First-principles data

According to MACE-MPA-0 (machine-learned potential), Sn3Pb5S2Se2Te4 (P1) has a V/N of 31 Å³ per atom. According to SevenNet-0 (machine-learned potential), SiGe3O8 (P-4m2) has a V/N of 20 Å³ per atom.